compound  symmetry  system  method  result
Sr2PdZnSi6 (010) surface  Cm  thickness t = 8.8 Å  PBE  work function 3.59 eV
CaPd2As2  I4/mmm  -  PBEsol  formation energy -0.75 eV per atom
Ca2GaSb (010) surface  Amm2  thickness t = 6.9 Å  PBEsol  density of states within about 0.2 eV of the Fermi level 0.474 states/eV per atom
hübnerite (MnWO4)  -  -  r2SCAN  net magnetic moment 0.83 μB per atom